Computed values

Crystal; System; Functional; Remark; Result
In-Ga-Zn oxide (amorphous, 2:1:3 metal atomic ratio); "In atom (bonded to 6 O; 3.95 Å from the defect) at an O vacancy holding two H (charge +2; as one H on metal and a hydroxyl; the missing O was bonded to 1 Ga and 3 Zn; nearest metals Zn at 1.9 Å, Zn at 2.0 Å, Zn at 2.3 Å, Ga at 3.1 Å and Zn at 3.4 Å)"; HSE06 on r²SCAN geometries; "such values missed their lab check, which had only other elements; a learned potential made the glass"; ¹¹⁵In quadrupole coupling C_Q (eQV_zz/h) 255 MHz
non-crystalline In-Zn oxide of metal composition In:Zn = 5:1; "In atom (with a share of the trapped electrons; neighbours O at 2.19, 2.25, 2.26 and 2.29 Å; nearest metal In at 2.95 Å; 4.56 Å from the defect) at an O vacancy holding one H (charge -1; as H on metal; the missing O was bonded to 3 In; nearest metals In at 1.8 Å, In at 2.1 Å, In at 2.4 Å, In at 3.4 Å and In at 3.6 Å)"; HSE06 on r²SCAN geometries; "such values missed their lab check, which had only other elements; a learned potential made the glass; it may ionize in a larger cell; metals trap two of the electrons, and in HSE06 such forms are almost never as stable as charge +1"; "¹¹⁵In quadrupole coupling C_Q (eQV_zz/h) -237 MHz; η (EFG) 0.20"